DFT results

Crystal, Symmetry, Theory, Result
Mg-Hf-Pd compound MgHf5Pd6, Immm, DFT (r2SCAN), plasma frequency 3.67 eV; rms band velocity at the Fermi level 3.55 ×10⁵ m/s; product of resistivity and mean free path 14.4 ×10⁻¹⁶ Ω m²; lowest Drude plasma frequency 2.73 eV; maximum plasma energy ħω_p 4.33 eV; ρλ along the most favorable axis 11.0 ×10⁻¹⁶ Ω m²
Ir-Cu-Ga compound Ir2CuGa, Fm-3m, DFT (r2SCAN), plasma frequency 6.32 eV; rms band velocity at the Fermi level 4.61 ×10⁵ m/s; product of resistivity and mean free path 6.76 ×10⁻¹⁶ Ω m²
yttrium hafnium phosphide Y3HfP4, Cmmm, DFT (r2SCAN), plasma frequency 4.18 eV; rms band velocity at the Fermi level 8.47 ×10⁵ m/s; product of resistivity and mean free path 24.0 ×10⁻¹⁶ Ω m²; lowest Drude plasma frequency 4.13 eV; maximum plasma energy ħω_p 4.25 eV; ρλ along the most favorable axis 23.5 ×10⁻¹⁶ Ω m²
Ti3NbSn2, P-3m1, DFT (r2SCAN), plasma frequency 1.98 eV; rms band velocity at the Fermi level 2.25 ×10⁵ m/s; product of resistivity and mean free path 30.3 ×10⁻¹⁶ Ω m²; lowest Drude plasma frequency 1.82 eV; maximum plasma energy ħω_p 2.27 eV; ρλ along the most favorable axis 22.6 ×10⁻¹⁶ Ω m²
Ni-Al compound Ni5Al, Cmmm, DFT (r2SCAN), plasma frequency 4.73 eV; rms band velocity at the Fermi level 3.91 ×10⁵ m/s; product of resistivity and mean free path 10.5 ×10⁻¹⁶ Ω m²; lowest Drude plasma frequency 4.38 eV; maximum plasma energy ħω_p 5.09 eV; ρλ along the most favorable axis 9.39 ×10⁻¹⁶ Ω m²
Co-Rh-Ga compound CoRh2Ga8, C2/m, DFT (r2SCAN), plasma frequency 4.42 eV; rms band velocity at the Fermi level 5.68 ×10⁵ m/s; product of resistivity and mean free path 15.1 ×10⁻¹⁶ Ω m²; lowest Drude plasma frequency 3.46 eV; maximum plasma energy ħω_p 5.47 eV; ρλ along the most favorable axis 10.2 ×10⁻¹⁶ Ω m²
HfTiNi2Cu2Al2, P-4m2, DFT (r2SCAN), plasma frequency 3.48 eV; rms band velocity at the Fermi level 3.76 ×10⁵ m/s; product of resistivity and mean free path 16.2 ×10⁻¹⁶ Ω m²; lowest Drude plasma frequency 3.42 eV; maximum plasma energy ħω_p 3.50 eV; ρλ along the most favorable axis 16.1 ×10⁻¹⁶ Ω m²
ytterbium copper germanide Yb2CuGe6, C2/m, DFT (r2SCAN), plasma frequency 2.56 eV; rms band velocity at the Fermi level 3.09 ×10⁵ m/s; product of resistivity and mean free path 25.6 ×10⁻¹⁶ Ω m²; lowest Drude plasma frequency 1.99 eV; maximum plasma energy ħω_p 2.98 eV; ρλ along the most favorable axis 19.8 ×10⁻¹⁶ Ω m²
scandium nickel silicide Sc3NiSi2, Pnma, DFT (r2SCAN), plasma frequency 1.77 eV; rms band velocity at the Fermi level 2.11 ×10⁵ m/s; product of resistivity and mean free path 35.7 ×10⁻¹⁶ Ω m²; lowest Drude plasma frequency 1.41 eV; maximum plasma energy ħω_p 2.33 eV; ρλ along the most favorable axis 20.4 ×10⁻¹⁶ Ω m²
thorium boride ThB12, Fm-3m, DFT (r2SCAN), plasma frequency 5.89 eV; rms band velocity at the Fermi level 9.80 ×10⁵ m/s; product of resistivity and mean free path 13.9 ×10⁻¹⁶ Ω m²
V3C, Pmmn, DFT (r2SCAN), plasma frequency 3.33 eV; rms band velocity at the Fermi level 2.94 ×10⁵ m/s; product of resistivity and mean free path 13.9 ×10⁻¹⁶ Ω m²; lowest Drude plasma frequency 2.60 eV; maximum plasma energy ħω_p 4.08 eV; ρλ along the most favorable axis 9.85 ×10⁻¹⁶ Ω m²
La-Zn-In compound LaZnIn5, P4/mmm, DFT (r2SCAN), plasma frequency 5.58 eV; rms band velocity at the Fermi level 9.15 ×10⁵ m/s; product of resistivity and mean free path 15.6 ×10⁻¹⁶ Ω m²; lowest Drude plasma frequency 5.41 eV; maximum plasma energy ħω_p 5.66 eV; ρλ along the most favorable axis 14.9 ×10⁻¹⁶ Ω m²
CaCm(PO4)2, P-1, DFT (r2SCAN), plasma frequency 0.73 eV; rms band velocity at the Fermi level 0.77 ×10⁵ m/s; product of resistivity and mean free path 76.4 ×10⁻¹⁶ Ω m²; lowest Drude plasma frequency 0.59 eV; maximum plasma energy ħω_p 0.90 eV; ρλ along the most favorable axis 54.9 ×10⁻¹⁶ Ω m²
Mg2IrAu, Fm-3m, DFT (r2SCAN), plasma frequency 6.56 eV; rms band velocity at the Fermi level 8.03 ×10⁵ m/s; product of resistivity and mean free path 10.2 ×10⁻¹⁶ Ω m²
tantalum aluminum boride TaAlB4, P6/mmm, DFT (r2SCAN), plasma frequency 4.91 eV; rms band velocity at the Fermi level 8.51 ×10⁵ m/s; product of resistivity and mean free path 18.0 ×10⁻¹⁶ Ω m²; lowest Drude plasma frequency 4.29 eV; maximum plasma energy ħω_p 5.20 eV; ρλ along the most favorable axis 16.3 ×10⁻¹⁶ Ω m²
Hf-Co compound HfCo, Cmcm, DFT (r2SCAN), plasma frequency 2.60 eV; rms band velocity at the Fermi level 3.58 ×10⁵ m/s; product of resistivity and mean free path 28.5 ×10⁻¹⁶ Ω m²; lowest Drude plasma frequency 1.09 eV; maximum plasma energy ħω_p 3.38 eV; ρλ along the most favorable axis 17.8 ×10⁻¹⁶ Ω m²
Li-Al compound Li9Al4, C2/m, DFT (r2SCAN), plasma frequency 4.06 eV; rms band velocity at the Fermi level 6.90 ×10⁵ m/s; product of resistivity and mean free path 22.0 ×10⁻¹⁶ Ω m²; lowest Drude plasma frequency 3.41 eV; maximum plasma energy ħω_p 4.73 eV; ρλ along the most favorable axis 16.3 ×10⁻¹⁶ Ω m²
Ca-La-Mg compound Ca2LaMg, I4/mmm, DFT (r2SCAN), plasma frequency 0.91 eV; rms band velocity at the Fermi level 1.56 ×10⁵ m/s; product of resistivity and mean free path 101 ×10⁻¹⁶ Ω m²; lowest Drude plasma frequency 0.88 eV; maximum plasma energy ħω_p 0.97 eV; ρλ along the most favorable axis 89.0 ×10⁻¹⁶ Ω m²
Ca-Sc-Pd compound CaSc2Pd2, P4/mbm, DFT (r2SCAN), plasma frequency 3.27 eV; rms band velocity at the Fermi level 3.43 ×10⁵ m/s; product of resistivity and mean free path 16.7 ×10⁻¹⁶ Ω m²; lowest Drude plasma frequency 3.21 eV; maximum plasma energy ħω_p 3.30 eV; ρλ along the most favorable axis 16.0 ×10⁻¹⁶ Ω m²
La-Zn-Al compound LaZn9Al2, I4_1/amd, DFT (r2SCAN), plasma frequency 3.74 eV; rms band velocity at the Fermi level 6.39 ×10⁵ m/s; product of resistivity and mean free path 23.8 ×10⁻¹⁶ Ω m²; lowest Drude plasma frequency 3.40 eV; maximum plasma energy ħω_p 4.35 eV; ρλ along the most favorable axis 18.1 ×10⁻¹⁶ Ω m²
Sc-Ir-Ag compound Sc2IrAg, Fm-3m, DFT (r2SCAN), plasma frequency 4.62 eV; rms band velocity at the Fermi level 5.28 ×10⁵ m/s; product of resistivity and mean free path 12.7 ×10⁻¹⁶ Ω m²
Zr-Rh compound Zr2Rh, I4/mmm, DFT (r2SCAN), plasma frequency 3.99 eV; rms band velocity at the Fermi level 4.01 ×10⁵ m/s; product of resistivity and mean free path 13.5 ×10⁻¹⁶ Ω m²; lowest Drude plasma frequency 3.47 eV; maximum plasma energy ħω_p 4.22 eV; ρλ along the most favorable axis 12.3 ×10⁻¹⁶ Ω m²
protactinium beryllium silicide Pa3Be2Si4, C2/m, DFT (r2SCAN), plasma frequency 3.12 eV; rms band velocity at the Fermi level 2.90 ×10⁵ m/s; product of resistivity and mean free path 15.8 ×10⁻¹⁶ Ω m²; lowest Drude plasma frequency 2.77 eV; maximum plasma energy ħω_p 3.31 eV; ρλ along the most favorable axis 14.4 ×10⁻¹⁶ Ω m²
NiAl, R-3, DFT (r2SCAN), plasma frequency 2.54 eV; rms band velocity at the Fermi level 3.28 ×10⁵ m/s; product of resistivity and mean free path 27.2 ×10⁻¹⁶ Ω m²; lowest Drude plasma frequency 2.21 eV; maximum plasma energy ħω_p 3.09 eV; ρλ along the most favorable axis 18.6 ×10⁻¹⁶ Ω m²
Ni2GaSe2S, Cc, DFT (r2SCAN), plasma frequency 0.43 eV; rms band velocity at the Fermi level 1.42 ×10⁵ m/s; product of resistivity and mean free path 469 ×10⁻¹⁶ Ω m²; lowest Drude plasma frequency 0.25 eV; maximum plasma energy ħω_p 0.64 eV; ρλ along the most favorable axis 262 ×10⁻¹⁶ Ω m²
Fe-Co-Ga compound Fe2Co3Ga, P-3m1, DFT (r2SCAN), plasma frequency 5.38 eV; rms band velocity at the Fermi level 8.06 ×10⁵ m/s; product of resistivity and mean free path 15.0 ×10⁻¹⁶ Ω m²; lowest Drude plasma frequency 4.85 eV; maximum plasma energy ħω_p 5.62 eV; ρλ along the most favorable axis 13.8 ×10⁻¹⁶ Ω m²
gold scandium tin telluride AuScSnTe3, Cmcm, r²SCAN+rVV10, plasma frequency 1.29 eV; rms band velocity at the Fermi level 4.14 ×10⁵ m/s; product of resistivity and mean free path 127 ×10⁻¹⁶ Ω m²; lowest Drude plasma frequency 1.01 eV; maximum plasma energy ħω_p 1.57 eV; ρλ along the most favorable axis 80.0 ×10⁻¹⁶ Ω m²
La-Ag-Al compound La2Ag2Al3, C2/m, DFT (r2SCAN), plasma frequency 3.30 eV; rms band velocity at the Fermi level 4.18 ×10⁵ m/s; product of resistivity and mean free path 19.8 ×10⁻¹⁶ Ω m²; lowest Drude plasma frequency 2.98 eV; maximum plasma energy ħω_p 3.74 eV; ρλ along the most favorable axis 16.1 ×10⁻¹⁶ Ω m²
calcium indium telluride CaInTe2, P4/mmm, r²SCAN+rVV10, plasma frequency 4.28 eV; rms band velocity at the Fermi level 8.82 ×10⁵ m/s; product of resistivity and mean free path 24.6 ×10⁻¹⁶ Ω m²; lowest Drude plasma frequency 3.49 eV; maximum plasma energy ħω_p 4.62 eV; ρλ along the most favorable axis 22.9 ×10⁻¹⁶ Ω m²
manganese iron cobalt phosphide MnFe2CoP2, Pmc2_1, DFT (r2SCAN), plasma frequency 1.54 eV; rms band velocity at the Fermi level 2.48 ×10⁵ m/s; product of resistivity and mean free path 56.7 ×10⁻¹⁶ Ω m²; lowest Drude plasma frequency 1.39 eV; maximum plasma energy ħω_p 1.73 eV; ρλ along the most favorable axis 43.9 ×10⁻¹⁶ Ω m²
yttrium ruthenium gallium boride YRu2Ga2B, P4/mmm, DFT (r2SCAN), plasma frequency 3.32 eV; rms band velocity at the Fermi level 4.91 ×10⁵ m/s; product of resistivity and mean free path 23.0 ×10⁻¹⁶ Ω m²; lowest Drude plasma frequency 3.29 eV; maximum plasma energy ħω_p 3.36 eV; ρλ along the most favorable axis 21.6 ×10⁻¹⁶ Ω m²
Y-Ru-In compound Y5Ru2In, I4/mcm, DFT (r2SCAN), plasma frequency 2.32 eV; rms band velocity at the Fermi level 2.79 ×10⁵ m/s; product of resistivity and mean free path 27.0 ×10⁻¹⁶ Ω m²; lowest Drude plasma frequency 2.16 eV; maximum plasma energy ħω_p 2.40 eV; ρλ along the most favorable axis 26.0 ×10⁻¹⁶ Ω m²